Simulation summary

DFT-r2SCAN predicts that TaCu3Zn2 (P4/mmm) has a width of hyperbolic range of 0.00 eV and a mean interband ε2 from 800 to 2500 nm of 46.